DFT results

With r2SCAN, we obtain for LiAgC₂ (space group P6̄m2, #187) a bulk/shear modulus ratio of 2.27, a longitudinal elastic wave velocity (v_l) of 4.45 km/s, a transverse acoustic velocity of 2.35 km/s, an average acoustic velocity of 2.62 km/s, a Debye temperature of 307 K and a minimal lattice thermal conductivity (k_min) of 0.79 W/(m K).
With r2SCAN, we obtain for perovskite KCuF₃ (space group I4/mcm, #140) a bulk/shear modulus ratio of 2.00, a longitudinal elastic wave velocity (v_l) of 5.11 km/s, a transverse acoustic velocity of 2.80 km/s, an average acoustic velocity of 3.12 km/s, a Debye temperature of 393 K and a minimal lattice thermal conductivity (k_min) of 1.1 W/(m K).
Calculations on Sn5Se4S (space group C2/m) with r²SCAN+rVV10 yield a bulk/shear modulus ratio of 1.73, a longitudinal elastic wave velocity (v_l) of 4.10 km/s, a transverse acoustic velocity of 2.34 km/s, an average acoustic velocity of 2.60 km/s, a Debye temperature of 261 K and a minimal lattice thermal conductivity (k_min) of 0.55 W/(m K).
Calculations on normal spinel MgGa₂O₄ with r2SCAN yield a bulk/shear modulus ratio of 2.18, a longitudinal elastic wave velocity (v_l) of 7.58 km/s, a transverse acoustic velocity of 4.04 km/s, an average acoustic velocity of 4.52 km/s, a Debye temperature of 617 K and a minimal lattice thermal conductivity (k_min) of 1.8 W/(m K).
With r2SCAN, we obtain for ZrMnGe (space group P4/nmm, #129) (remark: metallic, and in good metals electrons carry most of the heat) a bulk/shear modulus ratio of 1.51, a longitudinal elastic wave velocity (v_l) of 5.70 km/s, a transverse acoustic velocity of 3.38 km/s, an average acoustic velocity of 3.74 km/s, a Debye temperature of 429 K and a minimal lattice thermal conductivity (k_min) of 1.0 W/(m K).
With r2SCAN, we obtain for potassium sodalite (K₄Al₃Si₃O₁₂Cl) a bulk/shear modulus ratio of 2.25, a longitudinal elastic wave velocity (v_l) of 7.48 km/s, a transverse acoustic velocity of 3.95 km/s, an average acoustic velocity of 4.41 km/s, a Debye temperature of 507 K and a minimal lattice thermal conductivity (k_min) of 1.3 W/(m K).
With r2SCAN, we obtain for ZrNb₂Sb (space group Cmcm, #63) (remark: metallic, and in good metals electrons carry most of the heat) a bulk/shear modulus ratio of 2.82, a longitudinal elastic wave velocity (v_l) of 5.12 km/s, a transverse acoustic velocity of 2.51 km/s, an average acoustic velocity of 2.82 km/s, a Debye temperature of 308 K and a minimal lattice thermal conductivity (k_min) of 0.76 W/(m K).
With r²SCAN+U, we obtain for BiNiSbO₆ (space group P4₂nm, #102) a bulk/shear modulus ratio of 2.11, a longitudinal elastic wave velocity (v_l) of 6.14 km/s, a transverse acoustic velocity of 3.31 km/s, an average acoustic velocity of 3.69 km/s, a Debye temperature of 482 K and a minimal lattice thermal conductivity (k_min) of 1.4 W/(m K).
With r2SCAN, we obtain for LuCu2O4 (space group C2/c) a bulk/shear modulus ratio of 2.42, a longitudinal elastic wave velocity (v_l) of 5.86 km/s, a transverse acoustic velocity of 3.03 km/s, an average acoustic velocity of 3.39 km/s, a Debye temperature of 461 K and a minimal lattice thermal conductivity (k_min) of 1.4 W/(m K).
Calculations on V3Mo8 (space group C2/m) with r2SCAN (remark: metallic, and in good metals electrons carry most of the heat) yield a bulk/shear modulus ratio of 2.37, a longitudinal elastic wave velocity (v_l) of 6.53 km/s, a transverse acoustic velocity of 3.39 km/s, an average acoustic velocity of 3.79 km/s, a Debye temperature of 459 K and a minimal lattice thermal conductivity (k_min) of 1.2 W/(m K).
Calculations on NaFeAs (space group P4/nmm, #129) with r2SCAN yield a bulk/shear modulus ratio of 1.51, a longitudinal elastic wave velocity (v_l) of 4.43 km/s, a transverse acoustic velocity of 2.63 km/s, an average acoustic velocity of 2.91 km/s, a Debye temperature of 325 K and a minimal lattice thermal conductivity (k_min) of 0.76 W/(m K).
Calculations on MgV₂O₂(PO₄)₂ (space group P1, #1) with r²SCAN+U yield a bulk/shear modulus ratio of 1.85, a longitudinal elastic wave velocity (v_l) of 7.44 km/s, a transverse acoustic velocity of 4.17 km/s, an average acoustic velocity of 4.64 km/s, a Debye temperature of 615 K and a minimal lattice thermal conductivity (k_min) of 1.7 W/(m K).
Calculations on AgGa5Te8 (space group C2) with r²SCAN+rVV10 yield a bulk/shear modulus ratio of 1.80, a longitudinal elastic wave velocity (v_l) of 3.29 km/s, a transverse acoustic velocity of 1.86 km/s, an average acoustic velocity of 2.07 km/s, a Debye temperature of 197 K and a minimal lattice thermal conductivity (k_min) of 0.40 W/(m K).
Calculations on SrBi (space group P63/mmc) with r²SCAN+rVV10 (remark: metallic, and in good metals electrons carry most of the heat) yield a bulk/shear modulus ratio of 1.86, a longitudinal elastic wave velocity (v_l) of 3.02 km/s, a transverse acoustic velocity of 1.69 km/s, an average acoustic velocity of 1.88 km/s, a Debye temperature of 165 K and a minimal lattice thermal conductivity (k_min) of 0.31 W/(m K).
Calculations on Ti₃NbFe₂ (space group P4/mmm, #123) with r2SCAN (remark: metallic, and in good metals electrons carry most of the heat) yield a bulk/shear modulus ratio of 1.77, a longitudinal elastic wave velocity (v_l) of 5.61 km/s, a transverse acoustic velocity of 3.18 km/s, an average acoustic velocity of 3.54 km/s, a Debye temperature of 432 K and a minimal lattice thermal conductivity (k_min) of 1.1 W/(m K).
With r2SCAN, we obtain for Sc₅IrGa₄ (space group P4/mmm, #123) (remark: metallic, and in good metals electrons carry most of the heat) a bulk/shear modulus ratio of 3.40, a longitudinal elastic wave velocity (v_l) of 4.56 km/s, a transverse acoustic velocity of 2.10 km/s, an average acoustic velocity of 2.36 km/s, a Debye temperature of 267 K and a minimal lattice thermal conductivity (k_min) of 0.70 W/(m K).
With r²SCAN+U, we obtain for AgNiCrF₆ (space group P3̄1c, #163) a bulk/shear modulus ratio of 3.18, a longitudinal elastic wave velocity (v_l) of 4.31 km/s, a transverse acoustic velocity of 2.03 km/s, an average acoustic velocity of 2.28 km/s, a Debye temperature of 285 K and a minimal lattice thermal conductivity (k_min) of 0.82 W/(m K).
Calculations on CoTi(SO₄)₃ (space group Cc, #9) with r²SCAN+U yield a bulk/shear modulus ratio of 2.04, a longitudinal elastic wave velocity (v_l) of 6.20 km/s, a transverse acoustic velocity of 3.38 km/s, an average acoustic velocity of 3.77 km/s, a Debye temperature of 470 K and a minimal lattice thermal conductivity (k_min) of 1.3 W/(m K).
Calculations on TmFe₂Si₂ (space group I4/mmm, #139) with r2SCAN (remark: metallic, and in good metals electrons carry most of the heat) yield a bulk/shear modulus ratio of 1.88, a longitudinal elastic wave velocity (v_l) of 5.58 km/s, a transverse acoustic velocity of 3.11 km/s, an average acoustic velocity of 3.46 km/s, a Debye temperature of 417 K and a minimal lattice thermal conductivity (k_min) of 1.1 W/(m K).
Calculations on Ca₂YIn₃ (space group P4/mmm, #123) with r2SCAN (remark: metallic, and in good metals electrons carry most of the heat) yield a bulk/shear modulus ratio of 1.87, a longitudinal elastic wave velocity (v_l) of 3.85 km/s, a transverse acoustic velocity of 2.15 km/s, an average acoustic velocity of 2.39 km/s, a Debye temperature of 236 K and a minimal lattice thermal conductivity (k_min) of 0.50 W/(m K).
Calculations on SmIrGe₂ (space group Immm, #71) with r2SCAN (remark: metallic, and in good metals electrons carry most of the heat) yield a bulk/shear modulus ratio of 2.05, a longitudinal elastic wave velocity (v_l) of 4.54 km/s, a transverse acoustic velocity of 2.47 km/s, an average acoustic velocity of 2.76 km/s, a Debye temperature of 305 K and a minimal lattice thermal conductivity (k_min) of 0.73 W/(m K).
Calculations on Zr2TiNbN (space group P4/mmm) with r2SCAN (remark: metallic, and in good metals electrons carry most of the heat) yield a bulk/shear modulus ratio of 1.89, a longitudinal elastic wave velocity (v_l) of 6.49 km/s, a transverse acoustic velocity of 3.61 km/s, an average acoustic velocity of 4.02 km/s, a Debye temperature of 467 K and a minimal lattice thermal conductivity (k_min) of 1.2 W/(m K).
With r2SCAN, we obtain for Ir₂ZrGe (space group Cmcm, #63) (remark: metallic, and in good metals electrons carry most of the heat) a bulk/shear modulus ratio of 3.31, a longitudinal elastic wave velocity (v_l) of 4.71 km/s, a transverse acoustic velocity of 2.19 km/s, an average acoustic velocity of 2.46 km/s, a Debye temperature of 290 K and a minimal lattice thermal conductivity (k_min) of 0.79 W/(m K).
Calculations on Mg₃PdSn (space group Pmma, #51) with r2SCAN (remark: metallic, and in good metals electrons carry most of the heat) yield a bulk/shear modulus ratio of 2.38, a longitudinal elastic wave velocity (v_l) of 4.34 km/s, a transverse acoustic velocity of 2.25 km/s, an average acoustic velocity of 2.52 km/s, a Debye temperature of 274 K and a minimal lattice thermal conductivity (k_min) of 0.65 W/(m K).
With r²SCAN+rVV10, we obtain for Rb₂Mn₃S₄ (space group Ibam, #72) a bulk/shear modulus ratio of 1.72, a longitudinal elastic wave velocity (v_l) of 4.02 km/s, a transverse acoustic velocity of 2.30 km/s, an average acoustic velocity of 2.55 km/s, a Debye temperature of 264 K and a minimal lattice thermal conductivity (k_min) of 0.58 W/(m K).
Calculations on YAl6Si18O2N30 (space group P1) with r2SCAN yield a bulk/shear modulus ratio of 1.74, a longitudinal elastic wave velocity (v_l) of 10.7 km/s, a transverse acoustic velocity of 6.12 km/s, an average acoustic velocity of 6.80 km/s, a Debye temperature of 918 K and a minimal lattice thermal conductivity (k_min) of 2.6 W/(m K).
With r²SCAN+U, we obtain for ZnCrAsO₆ (space group P4₂nm, #102) a bulk/shear modulus ratio of 2.27, a longitudinal elastic wave velocity (v_l) of 7.75 km/s, a transverse acoustic velocity of 4.08 km/s, an average acoustic velocity of 4.56 km/s, a Debye temperature of 640 K and a minimal lattice thermal conductivity (k_min) of 2.0 W/(m K).
Calculations on La₂PdPt₃Ge₄ (space group P4̄m2, #115) with r2SCAN (remark: metallic, and in good metals electrons carry most of the heat) yield a bulk/shear modulus ratio of 3.06, a longitudinal elastic wave velocity (v_l) of 4.22 km/s, a transverse acoustic velocity of 2.01 km/s, an average acoustic velocity of 2.26 km/s, a Debye temperature of 251 K and a minimal lattice thermal conductivity (k_min) of 0.63 W/(m K).
With r2SCAN, we obtain for NbPt₆In (space group P4/mmm, #123) (remark: metallic, and in good metals electrons carry most of the heat) a bulk/shear modulus ratio of 2.63, a longitudinal elastic wave velocity (v_l) of 4.47 km/s, a transverse acoustic velocity of 2.24 km/s, an average acoustic velocity of 2.52 km/s, a Debye temperature of 298 K and a minimal lattice thermal conductivity (k_min) of 0.79 W/(m K).
Calculations on Zr₄ZnSn (space group P4/mcc, #124) with r2SCAN (remark: metallic, and in good metals electrons carry most of the heat) yield a bulk/shear modulus ratio of 2.14, a longitudinal elastic wave velocity (v_l) of 4.97 km/s, a transverse acoustic velocity of 2.67 km/s, an average acoustic velocity of 2.98 km/s, a Debye temperature of 319 K and a minimal lattice thermal conductivity (k_min) of 0.74 W/(m K).
Calculations on TiNbIn (space group P63/mmc) with r2SCAN (remark: metallic, and in good metals electrons carry most of the heat) yield a bulk/shear modulus ratio of 2.09, a longitudinal elastic wave velocity (v_l) of 5.42 km/s, a transverse acoustic velocity of 2.93 km/s, an average acoustic velocity of 3.27 km/s, a Debye temperature of 369 K and a minimal lattice thermal conductivity (k_min) of 0.90 W/(m K).
Calculations on La₂ScZn₃Ga₄ (space group P4̄m2, #115) with r2SCAN (remark: metallic, and in good metals electrons carry most of the heat) yield a bulk/shear modulus ratio of 1.73, a longitudinal elastic wave velocity (v_l) of 4.54 km/s, a transverse acoustic velocity of 2.60 km/s, an average acoustic velocity of 2.88 km/s, a Debye temperature of 313 K and a minimal lattice thermal conductivity (k_min) of 0.72 W/(m K).